DFT results

We ran rev-vdW-DF2 on ClF3 adsorbate on the clean (111) surface of rhodium (coverage 1.01 per nm², reacted: split into Cl (on Rh) and 3 × F (on Rh), 3 Cl-F bonds opened) and found that its shortest Cl_ads–Rh_surf bond distance is 2.43 angstrom.